Simulation summary

r²SCAN gives CaMn2Ni3 (space group P6/mmm) a net magnetic moment μ of 1.49 μ_B/atom.